compound & space group & case & method & remark & result \\
\hline
β-silicon carbide & - & boron incorporated on the carbon sublattice neighboring phosphorus incorporated on the silicon sublattice (BC–PSi), 3C phase, +1 charge state, spin-1/2 state, near-Cs symmetry & DD-PBE0 on HSE06 geometries & probably depends on the cell's size & net spin on all the B atoms 0.29 electrons; net spin on all the C atoms 0.53 electrons; net spin on all the P atoms 0.01 electrons; net spin on all the Si atoms 0.18 electrons \\
BN & F-43m & C on N's site next to interstitial H, charge -1, spin 1/2, about Cs symmetry & DD-PBE0 on HSE06 geometries & this charge is never the stable one & net spin on all the B atoms 0.68 electrons; net spin on all the C atoms 0.01 electrons; net spin on all the H atoms 0.07 electrons; net spin on all the N atoms 0.23 electrons \\